Simulation summary

A surface Rh atom (bonded to 9 Rh, and to Cl and Hf of the adsorbate; 0.1 Å above the adsorbate-free surface's top heavy atom; one of 2 alike) beside intact adsorbed HfCl4 on bare Rh(111) (coverage 1.01 per nm²) was studied in r2SCAN on r2SCAN+rVV10 geometries, where its Bader charge of Rh (ground state) equals -0.02 e, its Bader charge of Rh (with the core hole, counting its charge) equals -0.12 e and its range of the initial-state Rh 3d5/2 shifts over the like atoms (highest less lowest) equals 0.06 eV.